Calculated properties

Compound & Theory & Remark & Result \\
\hline
F diffusion along the Σ7(321)[-111] STGB in fcc Ir & DFT (r2SCAN) & this method missed its lab check & relative energy of substitutional F, referenced to the most stable F state there 0.00 eV; excess energy of the F_Ir–V_Ir defect complex over the most favorable F state there 0.42 eV; energy difference between interstitial F and the most stable state of F there 1.29 eV \\
F diffusion along the Σ7 (21-30)[0001] symmetric tilt grain boundary in hcp Ru & RPBE & the same calculation in r2SCAN missed its lab check & relative energy of substitutional F, referenced to the most stable F state there 0.00 eV; excess energy of the F_Ru–V_Ru defect complex over the most favorable F state there 0.52 eV; energy difference between interstitial F and the most stable state of F there 0.13 eV \\
grain boundary diffusion of F along the Σ3(112)[1-10] symmetric tilt boundary of fcc Al & DFT (PBEsol) & the same calculation in r2SCAN missed its lab check & relative energy of substitutional F, referenced to the most stable F state there 0.04 eV; excess energy of the F_Al–V_Al defect complex over the most favorable F state there 0.39 eV; energy difference between interstitial F and the most stable state of F there 0.00 eV \\